First-principles data

Calculations on Fe on In's site in CuAu-I ordered InGaAs2 (P-4m2) with the study of a defect (r²SCAN+rVV10, against HSE06's band edges) yield a mid-gap defect formation energy in the most favourable chemical-potential limit of 0.95 eV.
Calculations on the point defect Cu_i in 10H-silicon carbide (#156) with the study of a defect (r²SCAN, against HSE06's band edges) yield a mid-gap defect formation energy in the most favourable chemical-potential limit of 4.63 eV and a mid-gap formation enthalpy ΔH_f of the Cu interstitial (Δμ_Cu = 0 relative to the element) of 4.63 eV.